Simulation summary

| Compound | Symmetry | Case | Method | Remark | Result |
|---|---|---|---|---|---|
| monoclinic InSbS | C2/m, No. 12 | conduction-band electrons | HSE06+SOC | - | (S²σ/τ)_max at T = 300 K subject to abs(S) ≥ 100 μV/K 3.6 ×10¹⁰ W/(m K² s); (S²σ/τ)_max at T = 600 K subject to abs(S) ≥ 100 μV/K 11 ×10¹⁰ W/(m K² s); (S²σ/τ)_max at T = 900 K subject to abs(S) ≥ 100 μV/K 51 ×10¹⁰ W/(m K² s) |
| monoclinic Hg$_2$As$_3$Br | C2/c, No. 15 | conduction-band electrons | HSE06+SOC | - | (S²σ/τ)_max at T = 300 K subject to abs(S) ≥ 100 μV/K 7.0 ×10¹⁰ W/(m K² s) |
| cubic LiZnSb | F$\bar{4}$3m, No. 216 | conduction-band electrons | r²SCAN+SOC | The undoped crystal's own electrons and holes change the coefficient by 10 μV/K or more up to 10¹⁸ per cm³ at 900 K, and the second set's often at heavier doping and lower temperature too. Those values hang on the gap, and on giving electrons and holes the same relaxation time. r2SCAN usually makes a gap too narrow. HSE06 gives these bands a gap of 1.17 eV | (S²σ/τ)_max at T = 300 K subject to abs(S) ≥ 100 μV/K 32 ×10¹⁰ W/(m K² s) |
| cubic Sr$_2$RuH$_6$ | Fm$\bar{3}$m, No. 225 | conduction-band electrons | r²SCAN+SOC | - | maximum S²σ/τ at 300 K 11 ×10¹⁰ W/(m K² s); maximum S²σ/τ at 600 K 30 ×10¹⁰ W/(m K² s); maximum S²σ/τ at 900 K 50 ×10¹⁰ W/(m K² s) |
| monoclinic SrTe$_2$F$_{10}$ | C2/c, No. 15 | conduction-band electrons | HSE06+SOC | - | maximum S²σ/τ at 300 K 7.6 ×10¹⁰ W/(m K² s); maximum S²σ/τ at 600 K 11 ×10¹⁰ W/(m K² s); maximum S²σ/τ at 900 K 13 ×10¹⁰ W/(m K² s) |
| tetragonal SrAlGeF | P4/nmm, No. 129 | p-type conduction | HSE06+SOC | - | (S²σ/τ)_max at T = 900 K subject to abs(S) ≥ 100 μV/K 52 ×10¹⁰ W/(m K² s) |
| LaPdSbO6 | P-31c | holes | HSE06+SOC | The holes are so heavy that they may hop rather than move in bands, which the calculation assumes | maximum S²σ/τ at 300 K 15 ×10¹⁰ W/(m K² s); maximum S²σ/τ at 600 K 19 ×10¹⁰ W/(m K² s); maximum S²σ/τ at 900 K 20 ×10¹⁰ W/(m K² s) |
| defect chalcopyrite HgAl$_2$S$_4$ | - | conduction-band electrons | HSE06+SOC | - | (S²σ/τ)_max at T = 600 K subject to abs(S) ≥ 100 μV/K 6.0 ×10¹⁰ W/(m K² s); (S²σ/τ)_max at T = 900 K subject to abs(S) ≥ 100 μV/K 12 ×10¹⁰ W/(m K² s) |